First-principles data

NbRh3 (space group #221), point defect Sb_Nb, with 25% antimony by DFT (PBEsol) → D(E) averaged from about 0.4 eV below to about 0.4 eV above EF 0.694 states/eV per atom